First-principles data

1. B33 NiZr(001) surface, 10.2 Å slab: r2SCAN calculated band gap 0.0 eV; vs measured: bulk NiZr (CrB type, Cmcm): band gap 0 eV (a metal, no gap)
2. diamond-cubic Ge(111) surface, H-terminated 13.1 Å slab: r2SCAN electron affinity 3.9 eV
3. TiMo2TaS8 (space group Pmm2), neutral S-on-Mo antisite (site 1 of 2), 24-atom cell: LDA density of states within about 0.4 eV of the Fermi level 0.466 states/eV per atom
4. PdNi (space group P-6m2): PBEsol calculated band gap 0.0 eV
5. HfSiO4 (space group C2): LDA calculated band gap 4.3 eV; vs measured: HfSiO4 (amorphous): band gap 6.0 eV
6. Sb4S3SeTe2 (space group Pm), nanosheet, 1 monolayer: LDA (remark: doubtful) electron affinity 4.7 eV
7. Ag3In intermetallic (space group P-3m1), neutral antisite silver on the indium sublattice, 36-atom host supercell, Ag-rich regime: LDA (remark: doubtful: it includes the strain energy of another functional's geometry) formation energy 0.2 eV
8. ZnCdO2 (space group P4/mmm): r2SCAN (remark: doubtful) density of states within about 0.4 eV of the Fermi level 0.024 states/eV per atom
9. InSbSeTe2 (space group R3m), sheet, 2 layers: r2SCAN+D3(BJ) (remark: doubtful) ionization energy 5.6 eV
10. titanium niobium carbide (Ti3NbC2) (space group Imm2), neutral titanium vacancy (site 3 of 3), supercell of 24 atoms: PBEsol density of states within about 0.4 eV of the Fermi level 0.628 states/eV per atom
11. ZnMgSi2O6 (space group R3), gallium on the silicon site (site 2 of 2), 25% Ga substitution: PBE calculated widest gap near the Fermi level 3.793 eV, calculated gap between filled and empty levels 0.000 eV
12. Si7C (space group P-43m): GFN1-xTB (tight binding) density of states within about 0.4 eV of the Fermi level 0.213 states/eV per atom